Calculated properties

The point defect Mg_Pt in Cr3Si-type PtNb3 (1 of 8 replaced) was studied in DFT (r2SCAN), where its density of states within about 0.4 eV of the Fermi level equals 0.965 states/eV per atom. Within DFT (r2SCAN), the point defect Ni_Au in Al3Au2PtZr2Hf [Amm2, #38] (1 of 8 replaced) is found to have a density of states within about 0.4 eV of the Fermi level of 0.402 states/eV per atom. Within MS-PBEl, InAuPt2La3Mg2 [Amm2, #38] is found to have a density of states within about 0.4 eV of the Fermi level of 0.682 states/eV per atom. Within hybrid DFT (HSE06), Rh4CoFe3As8 [Cm, #8] is found to have a density of states within about 0.4 eV of the Fermi level of 0.167 states/eV per atom. Within HISS, the point defect V_Ge^0 (site 3 of 5) in Al4Ba7Ge9 [Fmm2, #42] (40-atom host supercell) is found to have a density of states within about 0.4 eV of the Fermi level of 0.258 states/eV per atom. The point defect Al_Si (site 2 of 3) in Ir3RuY2Si4 [C222, #21] (1 of 12 replaced) was studied in BEEF-vdW, where its density of states within about 0.4 eV of the Fermi level equals 0.516 states/eV per atom. Within DFT (LDA), the point defect Si_Ga (site 2 of 3) in Ga4Au3Sr2Sb [C222, #21] (1 of 12 replaced) is found to have a density of states within about 0.4 eV of the Fermi level of 0.352 states/eV per atom. Within SCAN+rVV10, the point defect S_Ag^0 in HfTi2Ag2S6 [P-31m, #162] (33-atom host supercell) is found to have a density of states within about 0.4 eV of the Fermi level of 0.481 states/eV per atom. Within r²SCAN+SOC, the point defect Zn_Ti in TiSi2 (titanium disilicide) [P3_212, #153] (1 of 9 replaced) (remark: doubtful: the average over energy may be far from the value at the Fermi level itself, and can even change the other way) is found to have a density of states within about 0.4 eV of the Fermi level of 0.362 states/eV per atom. RuMo3Nb4 [Pmmm, #47] was studied in MS1, where its density of states within about 0.4 eV of the Fermi level equals 0.571 states/eV per atom. Within r²SCAN+SOC, the point defect Sn_In in InZn2Ca2 [P4/mbm, #127] (1 of 6 replaced) is found to have a density of states within about 0.4 eV of the Fermi level of 0.549 states/eV per atom. Within hybrid DFT (HSE06), a neutral Zr vacancy (site 2 of 2) in Zr2TaC2 [C2/c] (30-atom cell) is found to have a density of states within about 0.4 eV of the Fermi level of 0.326 states/eV per atom. Within DFT (r2SCAN), a neutral Ir vacancy (8-fold site) in La3Ir3Ga2 [P21/m] (32-atom cell) is found to have a density of states within about 0.4 eV of the Fermi level of 0.650 states/eV per atom. Within hybrid DFT (HSE06), a neutral V vacancy in TaVN [P3m1] (27-atom cell) is found to have a density of states within about 0.4 eV of the Fermi level of 0.374 states/eV per atom. Within DFT (LDA), Zn substituting for Ta in 1T-TaS2 [P-3m1] (5.56% Zn) (remark: doubtful: the cells may differ in a second way, such as a distortion that only some of them made, so their differences needn't come from the stated change) is found to have a density of states within about 0.4 eV of the Fermi level of 0.422 states/eV per atom. Within hybrid DFT (HSE06), the point defect Zn_Co (site 1 of 2) in Co2YLa [C2, #5] (1 of 14 replaced) (remark: doubtful: it relaxed to a cell whose proportions differ from the given one's by over 8%) is found to have a density of states within about 0.4 eV of the Fermi level of 0.528 states/eV per atom. The point defect Ni_Pd in a sheet of Pd2FeO6 (1 of 8 replaced) was studied in DFT (r2SCAN) (remark: doubtful: the cells may be in different spin or electronic states, so their differences needn't come from the stated change), where its density of states within about 0.4 eV of the Fermi level equals 0.183 states/eV per atom, its spin polarisation near the Fermi level equals -99.37 %, its net spin moment of the cell equals 8 μB and its largest spin moment on one atom equals 1.837 μB. Within HISS, Sn substituting for Al in NbCo3Ni3Al [Amm2] (1 in 4) (remark: doubtful: the cell isn't fully relaxed) is found to have a density of states within about 0.4 eV of the Fermi level of 0.291 states/eV per atom, a spin polarisation near the Fermi level of -12.50 %, a net spin moment of the cell of 20.36 μB and a largest spin moment on one atom of 2.214 μB. Within DFT (PBEsol), Cu2Ni2MoNb3 [P4mm, #99] is found to have a density of states within about 0.4 eV of the Fermi level of 0.970 states/eV per atom. AgAuSb [F-43m, #216] was studied in DFT (LDA), where its density of states within about 0.4 eV of the Fermi level equals 0.331 states/eV per atom. Within hybrid DFT (HSE06), the point defect O_i^0 in FeRuSr4O8 [Cmmm, #65] (28-atom host supercell) is found to have a density of states within about 0.4 eV of the Fermi level of 0.005 states/eV per atom, a net spin moment of the cell of 16 μB and a largest spin moment on one atom of 4.097 μB. Within hybrid DFT (HSE06), the point defect O_i^0 in Rh3Y7 [P6_3mc, #186] (40-atom host supercell) is found to have a density of states within about 0.4 eV of the Fermi level of 0.804 states/eV per atom. Within DFT (r2SCAN), a neutral Ti vacancy (site 1 of 2) in Cr2Ti2NbN5 [I4mm] (50-atom cell) (remark: not the ground state) is found to have a density of states within about 0.4 eV of the Fermi level of 0.298 states/eV per atom, a spin polarisation near the Fermi level of -0.58 % and a largest spin moment on one atom of 2.503 μB. The point defect Mo_V in RhVNb2 [P4_2/mmc, #131] (1 of 8 replaced) was studied in hybrid DFT (HSE06), where its density of states within about 0.4 eV of the Fermi level equals 0.652 states/eV per atom.